DFT results

- bare Cu(100) surface, surface Cu atom (bonded to 8 Cu, and to N of the adsorbate; 0.1 Å above the adsorbate-free surface's top heavy atom) beside reacted N2O (split into N2 (on Cu) and O (on Cu)), adsorbed at an areal density of 0.99/nm²: r2SCAN ΔSCF on r2SCAN+rVV10 geometries (remark: other products may be lower) Cu 2p3/2 core-level binding energy (CLBE, Fermi-level reference, aligned to one measured peak) 932.82 eV, Cu 2p3/2 CLS relative to the substrate component 0.01 eV, Cu 2p3/2 core-level shift excluding final-state screening, relative to the same line of the substrate 0.01 eV, Cu 2p3/2 final-state shift vs. the substrate line 0.00 eV